DFT results

PBEsol predicts that Cu_Ir at the Σ3 (111)[1-10] STGB in CsCl-type IrAl (one solute atom per 0.62 nm²) (remark: not checked against measurements) has a segregation energy from a substitutional site in bulk IrAl (negative if bound) (most stable site) of -0.52 eV.